DFT results

compound; case; theory; remark; result
amorphous indium-zinc oxide (2:1 In:Zn); "O atom (bonded to 2 In and 1 Zn; 3.29 Å from the defect) at an O vacancy holding one H (charge +1; as H on metal; the missing O was bonded to 3 In; nearest metals In at 1.8 Å, In at 2.1 Å, In at 3.5 Å, In at 3.6 Å and In at 3.6 Å)"; r²SCAN; "not checked against measurements; a learned potential made the glass; includes a lasting rearrangement of the glass; without the cell's charged background, about 0.2 eV higher per unit of positive charge; with the core hole its sign may differ"; "ΔEB(O 1s, initial state) with respect to the pristine-film O average -0.56 eV; O 1s BE shift (initial state only, same atom, defective minus pristine) -0.11 eV"
amorphous Ga2O3; "O atom (bonded to 3 Ga; 2.46 Å from the defect) at interstitial H (charge -1; as H on metal; nearest metals Ga at 1.6 Å, Ga at 2.5 Å, Ga at 2.6 Å, Ga at 2.8 Å and Ga at 3.7 Å)"; r²SCAN; "not checked against measurements; a learned potential made the glass; usually not the lowest form at this charge; includes a lasting rearrangement of the glass; without the cell's charged background, about 0.2 eV higher per unit of positive charge; with the core hole its sign may differ"; "ΔEB(O 1s, initial state) with respect to the pristine-film O average -0.51 eV; O 1s BE shift (initial state only, same atom, defective minus pristine) -0.16 eV"
amorphous indium-gallium oxide (3:1 In:Ga); O atom (neighbours Ga at 1.82 Å (which has 4 O), In at 2.14 Å (5 O), In at 2.19 Å (5 O)), quenched structure 3, no defects; r²SCAN; "not checked against measurements; a learned potential made the glass"; ΔEB(O 1s, initial state) with respect to the pristine-film O average 0.11 eV
a-InGaZnO4; "O atom (bonded to 2 In and 1 Ga; 3.17 Å from the defect) at an O vacancy (charge 0; the missing O was bonded to 2 Ga and 1 Zn; nearest metals Ga at 1.6 Å, Zn at 1.6 Å, Ga at 1.7 Å, Zn at 3.1 Å and In at 3.3 Å)"; r²SCAN; "not checked against measurements; a learned potential made the glass; with the core hole its sign may differ"; "ΔEB(O 1s, initial state) with respect to the pristine-film O average 0.34 eV; O 1s BE shift (initial state only, same atom, defective minus pristine) -0.23 eV"